{"formula": "slab model of the orthorhombic Pca21 HfO2 (111) surface (free-standing, 5 cation layers)", "case": "polar axis c, with 4 × (O added as a peroxide) on each face per 45 Å² cell", "xc": "LDA on r²SCAN+rVV10 geometries", "remark": "not checked against measurements", "ΔE_bulk of the parent phase relative to the m-phase (P21/c) [meV per cation]": 48.6}